First-principles data

With DFT (r2SCAN), we obtain for a random bcc W0.833Re0.167 alloy an average Bader charge on Re of -0.59 e and an average Bader charge on W of 0.12 e.